Computed values

[r²SCAN] CdZnO2 in Cmmm, neutral point defect F_i, 32-atom cell: maximum change in position of a host atom = 1.541 Å
[r²SCAN+rVV10] Nb2Si3C5 in P3m1, point defect Ge_C (site 3 of 5), 1 in 20: N(E) within ~0.4 eV of EF = 0.320 states/eV per atom
[GAM] NiTa2O6 in P42/mnm, point defect Mg_Ta, 1 in 8 (remark: doubtful: the moment doesn't fit the electron count, so bands are partly filled on this k-mesh): net spin magnetisation per cell = 5.324 μB, highest spin magnetic moment among all atomic sites = 1.587 μB
[r²SCAN+SOC] La2Co2Si in R-3m, neutral point defect V_La, 35-atom cell: N(E) within ~0.4 eV of EF = 0.984 states/eV per atom